Simulation summary

Formula; System; Theory; Remark; Theoretical cell bandgap at the Γ point after the reaction [eV]
amorphous La2Hf2O7; reaction La-O + NH3 → La-NH2 + H-O of one molecule with one La-O bond, at one 2.55 Å bond picked as typical, with the attacked La bonded to 8 O, and the leaving O to 1 Hf and 3 La at angles of 101°, 111° and 115° to the bond; PBE0-D3(BJ) on r²SCAN+rVV10 geometries; "a learned potential made the glass; the attacked bond doesn't fully break"; 5.82